First-principles data

| compound | symmetry | system | functional | remark | result |
|---|---|---|---|---|---|
| gas-phase reaction [GaHCl2]2 → 2 GaHCl2 | - | - | a collision-limit estimate on ωB97M(2)//PBE0-D3(BJ) | not checked against measurements | log10 of an upper bound on the high-pressure rate constant in s⁻¹ (200 °C) 7.5; log10 of an upper bound on the high-pressure rate constant in s⁻¹ (300 °C) 9.4; log10 of an upper bound on the high-pressure rate constant in s⁻¹ (400 °C) 10.7 |
| amorphous HfO$_2$ surface bearing 6.7 OH groups per nm² | - | reaction [C4H4N]* + Hf(NMe2)4 → NMe2* + [C4H4N]Hf(NMe2)3 (Hf(NMe2)4 = tetrakis(dimethylamido)hafnium) at a full inhibitor layer of pyrrole (bound by pyrrole + OH* → C4H4N* + H2O; 3.3 per nm²), 1.19 nm² periodic slab model | HSE06-D3(BJ)//r2SCAN+rVV10 | not checked against measurements; from a constrained structure, not a true saddle; one patch of a glass that a learned potential made; the constraint may raise the top | transition-state energy (relative to the separated reactants) 0.42 eV; activation barrier (from the adsorbed state) 1.52 eV |
| amorphous Si$_{40}$O$_{40}$N$_{18}$C$_{10}$H$_{14}$ cell representing SiOCN with 11 at.% H | - | reaction Si-C + HF → Si-F + H-C of one molecule with one Si-C bond, averaged over 3 representative bonds | rev-vdW-DF2 on r2SCAN+rVV10 geometries | the same calculation in r2SCAN+rVV10 missed its lab check on reaction energies; the glass is a bond-switching model | reaction energy (from the free gas and the empty glass, negative if favourable) -0.45 eV |
| the gas-phase ion-pair formation e⁻ + SiF3Cl → SiF3⁺ + Cl⁻ + e⁻ | - | - | B2GP-PLYP-D3(BJ)//ωB97X-D3(BJ) | not checked against measurements | thermochemical threshold energy at 0 K 10.54 eV |
| gas-phase reaction PtF6 → PtF5 + F | - | - | rev-vdW-DF2//PBE0-D3(BJ) | not checked against measurements; spin-orbit coupling is treated only roughly | reaction enthalpy at 298 K 298.4 kJ/mol |
| bond-scission step SiH$_3$N(C(CH$_3$)(NCH(CH$_3$)$_2$))(CH(CH$_3$)$_2$)(ad) → H(ad) + SiH$_2$N(C(CH$_3$)(NCH(CH$_3$)$_2$))(CH(CH$_3$)$_2$)(ad) on the Si-terminated (111) facet of CoSi$_2$ | - | - | optB88-vdW//rev-vdW-DF2 | the same calculation in rev-vdW-DF2 missed its lab check | activation barrier from the adsorbed reactant 0.59 eV; energy of the transition state relative to the gas-phase reactant -0.51 eV |
| XeF$_2$ on fully dehydroxylated α-quartz SiO$_2$(0001), closed by siloxane bridges | - | adsorbed without dissociation, 0.70/nm² | r2SCAN+rVV10 | not checked against measurements | adsorption energy (negative if bound) -0.34 eV |
| cubic BAs | F$\bar{4}$3m, No. 216 | selenium replacing arsenic, charge state +1, free-carrier scattering neglected | PBEsol (partly with r2SCAN force constants) + T-matrix and Boltzmann transport | the same calculation in r2SCAN missed its lab check on dopants that give free carriers | threshold defect concentration (lowering the lattice thermal conductivity at 300 K by 10%) 1.4e+19 cm⁻³; threshold defect concentration (lowering the lattice thermal conductivity at 300 K by 50%) 1.7e+20 cm⁻³ |
| formation of rearranged CF$_3$CHOH⁻ and neutral H by DEA to CF$_3$CH$_2$OH in the gas phase | - | parent molecule: 2,2,2-trifluoroethanol | r2SCAN-D4//ωB97X-D3(BJ) | not checked against measurements | thermochemical threshold energy at 0 K 1.57 eV |
| clean (0001) facet of Ru | - | reaction Hf(NMe2)4 → Hf(NMe2)3* + NMe2* (Hf(NMe2)4 = tetrakis(dimethylamido)hafnium) at a full inhibitor layer of HCOOH (bound by HCOOH → CHO2* + ½ H2; 7.6 per nm²), less one molecule per cell,, 1.57 nm² periodic slab model | r2SCAN+rVV10 | not checked against measurements; the inhibitors move aside, over an unknown barrier | transition-state energy (relative to the separated reactants) 0.12 eV; activation barrier (from the adsorbed state) 1.07 eV; shift of the transition-state energy by the inhibitor (inhibited less uninhibited surface, each at its best site) 3.31 eV; reaction energy (from the separated reactants to the adsorbed products) -0.91 eV |
| a-Si$_3$N$_4$ with 4.3 NH$_2$/nm² and 4.3 NH/nm² | - | C atom (in C2H6In; bonded to 3 H and In; one of 2 alike) of reacted InMe3 (split into C2H6In (on N) and CH3 (on Si)), adsorbed at an areal density of 0.86/nm² | HSE06 ΔSCF on r2SCAN+rVV10 geometries | its lab check passed, but had no case like this; one small patch, and a learned potential made the glass; the surface is metastable, as it has a lower form; other products may be lower | core-level C 1s binding energy (from the vacuum level of the adsorbate-free surface, calibrated to one measured line) 288.06 eV |
| one C atom filling a single Ir vacancy 0.8 Å beneath the Si-terminated (011) facet of IrSi | - | unit cell with b < a < c, C leaves the site during geometry optimization | rev-vdW-DF2 | - | height of C above the clean surface's top atoms -0.10 Å; displacement of C from the lattice site 1.59 Å; distance from C to the nearest Si 1.84 Å; distance from C to the nearest Ir 1.93 Å; Bader charge of C -1.46 e; largest displacement of a host atom 0.29 Å |
| corundum (Al$_2$O$_3$) | - | vacancy-germanium pair (V$_{\mathrm{Al}}$–Ge$_{\mathrm{Al}}$), in the lowest-energy configuration along its migration path | r2SCAN meta-GGA | a rival form or path lies close; not checked against measurements | relaxation volume (charge -2, Fermi level at the valence band top) 5.8 Å³; relaxation volume (charge -2, Fermi level at the conduction band bottom) -10.1 Å³ |
| Nb3Te4 | P63/m | r2SCAN structure | HSE06 hybrid DFT | without dispersion, so weakly bound layers or chains may lie too far apart | mean Fermi velocity 3.29 ×10⁵ m/s |
| bare Cu(111) | - | inhibitor layer of butyltrihydroxysilane (bound by Si(nBu)(OH)3 → SiC4H11O3* + ½ H2), 1.48 nm² cell | rev-vdW-DF2//r2SCAN+rVV10 | r2SCAN+rVV10 missed its lab check on layers' densities and losses | reaction energy per added molecule (from 0 to 0.7 per nm²) -0.73 eV; reaction energy per added molecule (from 0.7 to 1.3 per nm²) -1.06 eV; reaction energy per added molecule (from 1.3 to 2 per nm²) -1.22 eV; reaction energy per added molecule (from 2 to 2.7 per nm²) -0.91 eV; reaction energy per added molecule (from 2.7 to 3.4 per nm²) -1.42 eV; reaction energy per added molecule (from 3.4 to 4 per nm²) -1.04 eV |
| InGaZnO4 | P2/m | vacancy of Zn next to a vacancy of Zn, Ga and Zn ordered in rows, charge -1, spin 1/2, about C1 symmetry, nucleus: Ga with 5 O at 1.88 to 2.06 Å, 2.89 Å from the atom with the most spin | PBEsol on HSE06 geometries | - | quadrupole coupling eQVzz/h of ⁶⁹Ga 23.4 MHz; net spin on the atom (in its Voronoi cell) 0.000 electrons |